Simulation summary

According to PBEsol, the YSc<sub>3</sub>InN<sub>5</sub>(110) surface (space group I4mm) (6.9 Å thin film) has an ionization potential (IP) of 3.6 eV.
At the PBEsol level, the (100) surface of N-melilite (Y<sub>2</sub>Si<sub>3</sub>N<sub>4</sub>O<sub>3</sub>) (11.5 Å thin film) shows an ionization potential (IP) of 4.6 eV.